Simulation summary

In1 La1 Li1 (P6_3/mmc) / PET-MAD-S 1.6 (machine-learned potential) / formation energy: -0.5 eV/atom
Co2 Cu3 Ni1 Ru1 (Amm2) / PBEsol / formation energy: 0.1 eV/atom